{"compound": "orthorhombic TiSi", "space_group": "Pnma", "system": "diffusion of interstitial vanadium, axes b < c < a", "method": "r²SCAN", "Bader charge on V in the most stable configuration [e]": 0.14, "magnetic moment of V in the lowest-energy state [μB]": 0, "relaxation volume in the lowest-energy state [Å^3]": 18.8, "shortest V-Ti distance in the lowest-energy state [Å]": 1.87, "shortest V-Si distance in the lowest-energy state [Å]": 2.21}
{"compound": "(-111)-oriented monoclinic HfO2 after surface hydroxylation (2.3 × 10¹⁴ terminal and 2.3 × 10¹⁴ bridging OH groups/cm²)", "system": "V atom (in C6H14O3V; bonded to 3 O, and to 2 O of the surface) of the adsorbed product of the step O-H* + VO(OiPr)3 → O-VO(OiPr)2* + iPrOH, coverage 0.76 per nm²", "method": "r2SCAN on r2SCAN+rVV10 geometries", "remark": "the product may have lower forms", "ground-state partial charge on V from Bader analysis [e]": 2.21}
{"compound": "orthorhombic TiSi2", "space_group": "Cmcm", "system": "vacancy-assisted vanadium migration, on Ti's site, paired with a vacancy of Ti, axes a < c < b", "method": "r²SCAN", "Bader charge on V at the saddle point [e]": 0.90, "V magnetic moment at the saddle point [μB]": 0, "saddle-point relaxation volume [Å^3]": 0.2, "shortest V–Si separation in the transition-state geometry [Å]": 2.52, "shortest V–Ti separation in the transition-state geometry [Å]": 3.07}